First-principles data

K<sub>3</sub>Bi<sub>3</sub>NpS<sub>8</sub> (potassium bismuth neptunium sulfide) (R-3m, #166) by r2SCAN+rVV10 shifted to the HSE06 gap → index of refraction at 589 nm for light polarized perpendicular to the c-axis 2.75, refractive index for 589 nm light polarised parallel to the c-axis 2.42
BaMn<sub>2</sub>FeSi<sub>2</sub>O<sub>9</sub> (C2, #5) by r2SCAN+U shifted to the HSE06 gap → refractive index for 589 nm light polarised at an angle of 17° to the a-axis 1.93, refractive index along the b axis at 589 nm 2.00, refractive index at 589 nm at 11° to the c axis 2.07
Na<sub>4</sub>Ce<sub>3</sub>BiS<sub>8</sub> (sodium cerium bismuth sulfide) (R-3m, #166) by r2SCAN shifted to the HSE06 gap → index of refraction at 589 nm for light polarized perpendicular to the c-axis 2.26, refractive index for 589 nm light polarised parallel to the c-axis 2.12
Na<sub>2</sub>Sr<sub>3</sub>Br<sub>8</sub> (sodium strontium bromide) (C2/m, #12) by r2SCAN+rVV10 shifted to the HSE06 gap → RI at 589 nm (almost normal to the bc plane) 1.71, refractive index along the b axis at 589 nm 1.72, refractive index at 589 nm at 6° to the c axis 1.72
MgTe<sub>2</sub>O<sub>5</sub> (Pbcn, #60) by r2SCAN shifted to the HSE06 gap → index of refraction for a-polarized light (589 nm) 2.07, refractive index along the b axis at 589 nm 2.13, refractive index for 589 nm light polarised parallel to the c-axis 2.17
Rb<sub>4</sub>Ce<sub>3</sub>NpS<sub>8</sub> (rubidium cerium neptunium sulfide) (R-3m, #166) by r2SCAN+rVV10 shifted to the HSE06 gap → index of refraction at 589 nm for light polarized perpendicular to the c-axis 2.42, refractive index for 589 nm light polarised parallel to the c-axis 2.11
Na2Li3FeO4 (Pnnm) by r2SCAN+U shifted to the HSE06 gap → index of refraction for a-polarized light (589 nm) 1.75, refractive index along the b axis at 589 nm 1.73, refractive index for 589 nm light polarised parallel to the c-axis 1.75
C<sub>13</sub>H<sub>10</sub>BrN<sub>5</sub>O<sub>8</sub> (P1, #1) by r2SCAN+rVV10 shifted to the HSE06 gap → refractive index for 589 nm light polarised at an angle of 49° to the a-axis 1.54, n (λ = 589 nm, E at 35° to b) 2.15, refractive index at 589 nm at 47° to the c axis 2.32
Fr-Ga compound FrGa<sub>3</sub> (I-4m2, #119) by r2SCAN shifted to the HSE06 gap → index of refraction at 589 nm for light polarized perpendicular to the c-axis 4.20, refractive index for 589 nm light polarised parallel to the c-axis 5.58
Rb-K-Na-Bi compound RbKNaBi (P6<sub>3</sub>mc, #186) by r2SCAN+rVV10 shifted to the HSE06 gap → index of refraction at 589 nm for light polarized perpendicular to the c-axis 3.51, refractive index for 589 nm light polarised parallel to the c-axis 3.34
C<sub>4</sub>H<sub>3</sub>Br<sub>3</sub>N<sub>2</sub> (P-1, #2) by r2SCAN+rVV10 shifted to the HSE06 gap → refractive index for 589 nm light polarised at an angle of 13° to the a-axis 1.75, n (λ = 589 nm, E at 11° to b) 1.77, refractive index at 589 nm at 26° to the c axis 1.97
Ba2ReH7 (Fmm2) by r2SCAN shifted to the HSE06 gap → index of refraction for a-polarized light (589 nm) 2.16, refractive index along the b axis at 589 nm 2.26, refractive index for 589 nm light polarised parallel to the c-axis 2.16
Na<sub>2</sub>TlBiCl<sub>6</sub> (sodium thallium bismuth chloride) (R3, #146) by r2SCAN shifted to the HSE06 gap + spin-orbit coupling → index of refraction at 589 nm for light polarized perpendicular to the c-axis 2.01, refractive index for 589 nm light polarised parallel to the c-axis 2.00
Rb<sub>3</sub>TiF<sub>8</sub> (rubidium titanium fluoride) (Cmcm, #63) by r2SCAN shifted to the HSE06 gap → index of refraction for a-polarized light (589 nm) 1.44, refractive index along the b axis at 589 nm 1.55, refractive index for 589 nm light polarised parallel to the c-axis 1.44
NaBiP<sub>4</sub>O<sub>12</sub> (P2<sub>1</sub>/c, #14) by r2SCAN shifted to the HSE06 gap + spin-orbit coupling → refractive index along the b axis at 589 nm 1.70, refractive index for 589 nm light polarised at an angle of 4° to the a-axis 1.72, index of refraction at 589 nm almost perpendicular to the ab-plane 1.75
RbAlW2O8 (P-3m1) by r2SCAN shifted to the HSE06 gap → index of refraction at 589 nm for light polarized perpendicular to the c-axis 1.77, refractive index for 589 nm light polarised parallel to the c-axis 1.82
YTeI (Pmmn, #59) by r2SCAN+rVV10 shifted to the HSE06 gap → index of refraction for a-polarized light (589 nm) 2.71, refractive index along the b axis at 589 nm 2.92, refractive index for 589 nm light polarised parallel to the c-axis 2.53
Cs2Sc2ZrS6 (C2/m) by r2SCAN+rVV10 shifted to the HSE06 gap → refractive index at 589 nm normal to the ab plane 2.32, index of refraction for a-polarized light (589 nm) 2.57, refractive index along the b axis at 589 nm 2.57
ordered Mg<sub>0.5</sub>Hg<sub>0.5</sub>S (Cm, #8) by r2SCAN shifted to the HSE06 gap → refractive index at 589 nm at 48° to the c axis 2.57, refractive index for 589 nm light polarised at an angle of 38° to the a-axis 2.58, refractive index along the b axis at 589 nm 2.72
KNaMoS<sub>4</sub> (potassium sodium molybdenum sulfide) (P2<sub>1</sub>/m, #11) by r2SCAN+rVV10 shifted to the HSE06 gap → refractive index at 589 nm at 44° to the c axis 2.72, refractive index for 589 nm light polarised at an angle of 26° to the a-axis 2.73, refractive index along the b axis at 589 nm 2.87
Ag<sub>2</sub>ZrTeO<sub>6</sub> (R-3, #148) by r2SCAN shifted to the HSE06 gap → index of refraction at 589 nm for light polarized perpendicular to the c-axis 2.15, refractive index for 589 nm light polarised parallel to the c-axis 2.13
β′-As<sub>2</sub>Te<sub>3</sub> by r2SCAN+rVV10 shifted to the HSE06 gap → refractive index along the b axis at 589 nm 5.41, refractive index for 589 nm light polarised at an angle of 3° to the a-axis 5.31, index of refraction at 589 nm almost perpendicular to the ab-plane 6.96 [lab value: As2Te3 (phase not stated): refractive index = 3.8 (film, wavelength 1-8 um)]
Li<sub>3</sub>Cr<sub>4</sub>O<sub>8</sub> (lithium chromium oxide) (R-3m, #166) by r2SCAN+U shifted to the HSE06 gap → index of refraction at 589 nm for light polarized perpendicular to the c-axis 3.38, refractive index for 589 nm light polarised parallel to the c-axis 2.12
AgBSe<sub>2</sub> (C2/m, #12) by r2SCAN+rVV10 shifted to the HSE06 gap → refractive index at 589 nm at 35° to the c axis 2.39, refractive index along the b axis at 589 nm 2.65, refractive index for 589 nm light polarised at an angle of 22° to the a-axis 2.88